Simulation summary

When Sn2Ge5C (space group Cmm2) is calculated with GFN1-xTB (tight binding), the volume is 22.2 Å³/atom.

We ran HSE06 on Al5B2P2Sb5 (space group R3m) and found that its volume is 23.7 Å³/atom.